r2SCAN+rVV10 gives two layers of pseudomorphic Pt on Ru(0001) (remark: the added element's arrangement is assumed) a d-band centre of top-layer Pt relative to the Fermi level of -2.40 eV.